Simulation summary

compound, case, functional, remark, s-orbital spin population in the atom's PAW sphere [electrons], p contribution to the atom's net spin in its projector augmented-wave (PAW) sphere [electrons]
amorphous InGaZnO4 with a low mass density of 5.24 g cm⁻³, "O atom (neighbours Zn at 1.95 Å (which has 3 O), Ga at 1.97 Å (5 O), Zn at 2.02 Å (5 O), In at 2.26 Å (4 O); H at 2.12 Å; 2.12 Å from the defect) at an O vacancy with one H 3.9 Å away (charge 0; as H on metal; the missing O was bonded to 1 In, 2 Ga and 1 Zn; the metals nearest to the vacant site are In at 2.0 Å, Zn at 2.3 Å, Zn at 2.4 Å, In at 2.6 Å and Zn at 3.5 Å)", r²SCAN, a learned potential made the glass; it may ionize in a larger cell; this form is never the stable one in HSE06, 0.008, 0.048